DFT results

r2SCAN+rVV10 gives an isolated Sn adatom at the B-type step (triangular microfacet) on Ru(0001) (remark: this method missed its lab check on metal adatoms; the slab's magnetism may be an artefact) a step-foot adsorption energy, E_ads = E(slab+atom) − E(slab) − E(atom) of -5.443 eV.
r2SCAN+rVV10//rev-vdW-DF2 predicts that incoming F atom adsorbed on Rh(111) with 11.9 F per nm² already on the surface (slab cell with a surface area of 1.01 nm²) (remark: the same calculation in rev-vdW-DF2 missed its lab check on clean surfaces; the slab's lower magnetic state isn't used) has an adsorption energy E_ads (negative = bound) of -2.36 eV and a shift in adsorption energy vs. the clean surface (positive if weaker) of 1.39 eV.
r2SCAN+rVV10//rev-vdW-DF2 predicts that cleavage of Al(CH3)2Cl* into Al(CH3)2* and Cl* on IrAl(110) with Al/Ir termination and 7.8 preadsorbed Cl per nm² (slab cell with a surface area of 1.02 nm²) (remark: the same calculation in rev-vdW-DF2 missed its lab check on clean surfaces' barriers; the layer rearranges into a higher form than its reference, and a lower one may exist; no saddle was found on the path; the clean surface's value is doubtful) has an adsorbate-induced change in the proposed pathway's maximum energy with respect to the clean surface (gas reference) of 3.33 eV.
r2SCAN predicts that an O atom (bonded to 3 In and 1 Ga; 2.46 Å from the defect) at an O vacancy with one H 2.8 Å away (charge -1; as H on metal; the missing O was bonded to 4 In; the metals nearest to the vacant site are In at 1.7 Å, In at 2.0 Å, In at 2.2 Å, In at 2.4 Å and Ga at 3.4 Å) in amorphous multicomponent oxide with In, Ga and Zn cations in a mole ratio of 3:2:1 (remark: such values missed their lab check; a learned potential made the glass; it may ionize in a larger cell; metals trap two of the electrons, and in HSE06 such forms are almost never as stable as charge +1; the sign means little, as η is near 1) has a ¹⁷O quadrupole coupling C_Q (eQV_zz/h) of 2.32 MHz and a η_Q of 0.97.
optB88-vdW//rev-vdW-DF2 predicts that CH3C(O)O* on Pt(111) (remark: the same calculation in rev-vdW-DF2 missed its lab check) has a formation energy E_f with respect to gaseous CH4, H2O and H2 of 1.86 eV.
r2SCAN-D4/SMD//B3LYP-D4 with 12 explicit outer waters predicts that the reaction [TiO(C6H4O2)(OH)2]²⁻ + C6H6O2 ⇌ [Ti(C6H4O2)2(OH)2]²⁻ + H2O in aqueous solution (ligand, in any protonation state: catecholate) (remark: not checked against measurements, and ωB97M-V/SMD's mean absolute error on binding constants is 2.5 log units) has a log_10 K (25 °C) of 11.5.
r2SCAN+rVV10 predicts that a shorted capacitor of wurtzite Ga0.67Sc0.33N (0001) between Ru-ended RuAl(001) electrodes (8 cation planes thick, ordered alloy with zigzag chains of the rarer cation, CsCl-type RuAl strained to fit the film, single domain, planes counted from the interface that the polarization points away from) (remark: not checked against measurements; an interface reacted) has a layer-resolved out-of-plane cation–anion polar shift (cation layer 7) of 0.56 Å and a layer-resolved out-of-plane cation–anion polar shift (cation layer 8) of 0.33 Å.
HSE06 gives Al on Ge's site next to S on Ge's site in diamond-cubic Ge in Fd-3m (at the measured lattice, charge 0, spin 1/2, about C3v symmetry, nucleus: Al with 1 S at 2.41 Å and 3 Ge at 2.46 Å, part of the defect, 3.95 Å from the atom with the most spin) (remark: the cell is far too small for this state; sensitive to the k-mesh) a ²⁷Al quadrupolar coupling constant of 12.5 MHz, a quadrupolar asymmetry parameter η_Q of 0.00, a spin density integrated over the atom's Voronoi cell of 0.015 electrons and an atomic p spin population ρ_p (PAW sphere) of 0.003 electrons.
r2SCAN+rVV10//rev-vdW-DF2 gives solid Gd(C5Me5)2(C6H8N) (C6H8N has SMILES Cc1ccc(C)[n-]1) (molecular crystal, space group P21/c, Z = 4 in the primitive cell, hypothetical structure based on the Y analogue) (remark: the same calculation in rev-vdW-DF2 missed its lab check on differences between like compounds) a sublimation energy excluding zero-point and thermal contributions of 157.5 kJ/mol and an estimated sublimation enthalpy ΔH_sub at 298 K (static ΔE_sub − 2RT) of 152.5 kJ/mol.
r2SCAN on HSE06 geometries gives a Ca–N defect pair (Ca_Al–N_O) in corundum (Al2O3) (charge +1, spin 1/2, about C1 symmetry, nucleus: Al with 4 O at 1.75 to 2.13 Å and 1 N at 1.88 Å, 1.88 Å from the atom with the most spin) (remark: this charge is never the stable one) a ²⁷Al quadrupolar coupling constant of 8.50 MHz and a spin density integrated over the atom's Voronoi cell of -0.002 electrons.
r2SCAN predicts that In on Si's site near the interface of SiO2 on Si(001) (model 3) (depth in Si = 3.4 Å, relative to interface 1) (remark: one site in one model; shallow levels aren't counted) has a charge state of lowest formation energy over the whole Si band gap of -1 e.
HSE06 on r2SCAN geometries gives Cl-substituted cubic ZnS (F-43m) ([Cl] = 8.0×10²⁰ cm⁻³, 3.12% of S sites) (periodically repeated neutral dopants, lattice constants fixed at the undoped r2SCAN values, no SOC) (remark: not checked against measurements; the sampled k-points may miss some valleys) a Fermi energy measured from the bottom of the conduction band of 1.033 eV.
PBEsol predicts that the band of the antisymmetric deformation of CH3 bonded to In and Mo (the lower in wavenumber of 2 such; one mode per cell) at the reacting site after the step InMe3 → InMe2* + Me* on bare Mo(110) (1.1 nm² cell) (remark: not checked against measurements; the product may have lower forms) has an I_IR per cell (E ⊥ surface) of 0.0 km/mol.
HSE06 gives substitutional Er on the B site in cubic BP (remark: not converged with the cell's size) a PL FWHM (300 K, electron capture, initial charge +1) of 0.23 eV.
r2SCAN+rVV10 predicts that the reaction O-Mn(iPr-amd)* + H2S → O-Mn(SH)* + HiPr-amd (co-reactant's ligand exchange; following O-H* + Mn(iPr-amd)2 → O-Mn(iPr-amd)* + HiPr-amd; the grafted Mn is bonded to one O and one OH of the surface; iPr-amd = N,N'-diisopropylacetamidinato) on hydroxylated α-cristobalite SiO2(101) with 4.9 single silanols per nm² (in-plane supercell area 1.63 nm²) has a Mn–S distance for the bond formed in the reaction, in the product of 2.30 Å.
PBEsol ΔSCF on r2SCAN+rVV10 geometries gives a Si atom (in C3H9Si; bonded to 3 C, and to Al of the surface) of the adsorbed product of the step SiHMe3 → SiMe3* + H* on bare (111)-oriented aluminum surface (adsorbate coverage of 0.91 per nm²) (remark: its lab check passed, but had no case like this; the product may have lower forms) a binding energy of the Si 2p3/2 photoemission line (zero at the Fermi level, calibrated using one measured line) of 99.45 eV.
rev-vdW-DF2 predicts that SiCl4 adsorbed on Si-terminated tetragonal MoSi2(112) precovered with 3.6 (Cp) per nm² (slab cell with a surface area of 1.65 nm²) (remark: the search may have missed a lower arrangement of the layer) has a max. Cl-Si bond length (adsorbate) of 2.04 Å.
r2SCAN gives Nb substituting for Ga (Nb_Ga) in GaP (charge +2, atom: Ga with 4 P at 2.35 to 2.43 Å, 3.9 Å from the defect) a ground-state Bader charge of Ga of 0.80 e and a change in Ga Bader charge relative to the perfect crystal of 0.00 e.
LAK on r2SCAN geometries predicts that Pb-doped SiGe (F-43m, 3.7×10²⁰ cm⁻³, 1.56% of Ge sites substituted) (ordered alloy, neutral dopants in a periodic supercell, undoped r2SCAN lattice parameters, without SOC) (remark: not checked against measurements) has an E_V(doped) − E_V(undoped) with the host cores aligned of 0.031 eV, a remaining spectral weight at the top of the valence band of 97 %, a Pb contribution to the valence band maximum of 2.3 %, a conduction-band shift ΔE_c relative to the undoped crystal, aligned at the host cores of 0.000 eV, an unfolded spectral weight of the conduction band minimum of 99 % and a Pb character at the bottom of the conduction band of 1.0 %.
r2SCAN on HSE06 geometries predicts that a Mg–Sc defect pair (Mg_Al–Sc_Al) in AlN (charge 0, spin 1/2, about Cs symmetry, nucleus: Al with 4 N at 1.87 to 1.90 Å, 1.9 Å from the atom with the most spin) has a ²⁷Al quadrupolar coupling constant of 5.01 MHz and a spin density integrated over the atom's Voronoi cell of -0.006 electrons.
HSE06 on r2SCAN geometries predicts that an O atom (bonded to 2 Ga and 1 Zn at 1.81 to 1.98 Å) in amorphous Ga-Zn-O with Ga:Zn = 1:1 (pristine, quenched model 7) (remark: such values missed their lab check; a learned potential made the glass) has a ¹⁷O quadrupole coupling C_Q (eQV_zz/h) of -4.74 MHz.
PBEsol gives Si substituting for Cu at the Σ5 (310)[001] symmetric tilt grain boundary in fcc Cu (one Si atom per 0.20 nm² of boundary, pulled along its normal at 0 K with the lateral lattice held, 40-site bicrystal 3.6 Å across at its narrowest with boundaries 12 Å apart, strain counted from the clean bicrystal's length, tension positive) a σ_n at ε = 0% of 0.0 GPa, a σ_n at ε = 3% of 5.7 GPa, a σ_n at ε = 6% of 10.5 GPa, a σ_n at ε = 9% of 14.2 GPa, a σ_n at ε = 12% of 16.9 GPa and a σ_n at ε = 13.5% of 17.9 GPa.
optB88-vdW//rev-vdW-DF2 predicts that the reaction of gaseous ScBr3 with 5/2 SiH3Cl(g) to give solid ScSi, 3/2 SiBr2(g), 5/2 H2(g) and 5/2 HCl(g) (remark: this method missed its lab check, putting depositions too far uphill) has a reaction energy (electronic) of 4.31 eV, a reaction free energy at 200 °C with each gas at 1 bar of 2.56 eV, a reaction free energy at 300 °C with each gas at 1 bar of 2.23 eV and a reaction free energy at 400 °C with each gas at 1 bar of 1.89 eV.
r2SCAN on HSE06 geometries predicts that a B–N defect pair (B_C–N_C) in C in Fd-3m, No. 227 (charge -1, spin 1/2, about Cs symmetry, nucleus: N with 2 C at 1.45 Å and 1 B at 1.52 Å, part of the defect, 2.0 Å from the atom with the most spin) has a C_Q(¹⁴N) of -4.14 MHz and a spin density integrated over the atom's Voronoi cell of 0.199 electrons.
optB88-vdW//rev-vdW-DF2 gives SiCl3F* → SiCl3* + F* on Si-terminated ZrSi2(021) (c < a < b) (remark: not checked against measurements) a ΔE_r (each adsorbed species calculated separately) of -0.97 eV.
r2SCAN predicts that an O atom (bonded to 1 In and 3 Zn at 2.01 to 2.18 Å) in amorphous In-Zn-O with In:Zn = 1:3 (pristine, quenched model 5) (remark: such values missed their lab check; a learned potential made the glass) has a ¹⁷O quadrupole coupling C_Q (eQV_zz/h) of -2.93 MHz and a η_Q of 0.50.
HSE06 on r2SCAN geometries gives an O atom (bonded to 4 Zn; 3.71 Å from the defect) at an O vacancy with one H 4.6 Å away (charge -1; as H on metal; the missing O was bonded to 3 In and 1 Zn; the metals nearest to the vacant site are In at 1.7 Å, In at 2.3 Å, In at 2.5 Å, In at 2.5 Å and Zn at 3.5 Å) in amorphous In-Zn oxide (In:Zn = 1:1) (remark: such values missed their lab check; a learned potential made the glass; it may ionize in a larger cell; metals trap two of the electrons, and in HSE06 such forms are almost never as stable as charge +1; the sign means little, as η is near 1) a ¹⁷O quadrupole coupling C_Q (eQV_zz/h) of 2.31 MHz.
RPBE//r2SCAN+rVV10 predicts that the reaction Mg(C5H5)2(g) → MgC5H5* + C5H5* (dissociative adsorption; MgC5H5 goes to the In atom and C5H5 to the P atom) at two top atoms that face each other across a trough (bare In and bare P) on clean InP (110) (in-plane supercell area 1.47 nm²) (remark: r2SCAN+rVV10 missed its lab check on barriers; a lower path may exist) has an activation barrier, largest rise from a minimum to a saddle of 1.52 eV, a transition-state energy relative to the separated reactants of 1.66 eV, an E_rev‡, largest minimum-to-saddle rise of 0.14 eV and an overall activation energy, largest rise from any state to a later one of 1.66 eV.
r2SCAN gives HfC in Fm-3m (in shear on (111) along [11-2], other stresses relaxed) a strain normal to the shear plane at 1.4% shear strain of 0.0 %, a strain normal to the shear plane at 3.5% shear strain of 0.1 %, a strain normal to the shear plane at 7% shear strain of 0.4 %, a strain normal to the shear plane at 10.5% shear strain of 0.9 %, a strain normal to the shear plane at 14% shear strain of 1.5 % and a strain normal to the shear plane at 17.5% shear strain of 2.3 %.
r2SCAN+rVV10 gives the reaction Sn-O + H2 → Sn-H + H-O of one molecule with one Sn-O bond in SnO2 with an amorphous structure (bare site, one typical 2.03 Å bond, target Sn with 6 O neighbors, leaving O with 3 Sn neighbors, angles to the bond 107° and 127°) (remark: a learned potential made the glass) a partial charge of the attacked tin from Bader analysis of 2.52 e and a QTAIM charge of the leaving O atom of -1.28 e.
PBE0-D3(BJ)//ωB97X-D3(BJ) predicts that the protolytic elimination of HCl from Hf(CH3O)2Cl2 + CH3OH to form Hf(CH3O)3Cl in the gas phase (remark: the same calculation in ωB97M-V missed its lab check on activation energies; the saddle lies below the separated products) has an enthalpic barrier at 298 K from infinitely separated reactants along the singlet reaction path of 9.8 kJ/mol.
r2SCAN ΔSCF on r2SCAN+rVV10 geometries gives a Co atom (bonded to 4 C and Co, and to Ru and Al of the surface) of intact adsorbed dicobalt hexacarbonyl tert-butylacetylene on clean (110) surface of RuAl (adsorbate coverage of 1.00 per nm²) (remark: not checked against measurements; partly dissociated, with a bond stretched by over 18%; at best metastable, as a reacted form is lower; less sure for a transition metal in a compound) a core-level Co 2p3/2 binding-energy shift (relative to Co bonded to 5 C and Co in gaseous CCTBA, after adding the adsorbate-free surface's work function) of -3.49 eV, an initial-state part of the Co 2p3/2 shift (relative to Co bonded to 5 C and Co in gaseous CCTBA, after adding the adsorbate-free surface's work function) of -1.17 eV and a final-state (screening) part of the Co 2p3/2 shift (relative to Co bonded to 5 C and Co in gaseous CCTBA, after adding the adsorbate-free surface's work function) of -2.32 eV.